Calculations on Hf1 Pd1 Ti1 (Pnma, No. 62) with r²SCAN yield an enthalpy of formation of -0.41 eV atom⁻¹.
With SevenNet-l3i5 (machine-learned potential), we obtain for Ba3 La1 O9 Y3 (R3, No. 146) an enthalpy of formation of -3.13 eV atom⁻¹.
With rVV10, we obtain for BaO (baria) (P6₃/mmc, No. 194) (remark: doubtful: it includes the strain energy of another functional's geometry) an enthalpy of formation of -2.73 eV atom⁻¹. When BaO (Fm-3m) is measured, the formation enthalpy is -2.89 eV/atom (298 K).
With SevenNet-0 (machine-learned potential), we obtain for In2 La4 O1 (I4/mmm, No. 139) an enthalpy of formation of -1.15 eV atom⁻¹.
With LDA, we obtain for As2 In7 P2 Sb3 (R3m, No. 160) (remark: doubtful: it includes the strain energy of another functional's geometry) an enthalpy of formation of -0.10 eV atom⁻¹.
With HSE06, we obtain for C6 Hf5 Sc1 (C2/m, No. 12) (remark: doubtful: it includes the strain energy of another functional's geometry) an enthalpy of formation of -0.94 eV atom⁻¹.
Calculations on Ni1 S6 Sr4 (R3̄c, No. 167) with GGA-PBEsol yield an enthalpy of formation of -1.56 eV atom⁻¹.
With HSE06, we obtain for Pd8SbSe2 (C2/m) (remark: doubtful: it includes the strain energy of another functional's geometry) an enthalpy of formation of -0.41 eV atom⁻¹.
Calculations on Hf4Pt4Zn3Cd (P-1) with PET-OMat-S (machine-learned potential) yield an enthalpy of formation of -0.80 eV atom⁻¹.
Calculations on C2 Ga1 Ge1 Mo4 (P6̄m2, No. 187) with vdW-DF3-opt1 (remark: doubtful: it includes the strain energy of another functional's geometry) yield an enthalpy of formation of -0.16 eV atom⁻¹.
With TM, we obtain for Al1 Ga1 Te5 (Cmc2₁, No. 36) (remark: doubtful: it includes the strain energy of another functional's geometry) an enthalpy of formation of -0.27 eV atom⁻¹.
Calculations on Cu2 Ni1 Pd3 Sn2 (Pmmm, No. 47) with HSE06 yield an enthalpy of formation of -0.38 eV atom⁻¹.